Compound & Case & Method & Remark & ε(+2/+1) − E$_{VBM}$ (orthorhombic HfO$_2$) [eV] \\
\hline
missing oxygen atom near the interface of o-HfO$_2$(100) on a-SiO$_2$ & interface 2 + 0.3 Å into o-HfO$_2$, 2 hafnium + 1 silicon neighbours & TASK & one site in one model; a metastable level in HSE06; the defect moves or rebonds away from this site; a nearby site is lower; a lower state of another sort isn't counted; not converged with the cell's size; the same calculation in HSE06 missed its lab check & 4.79 \\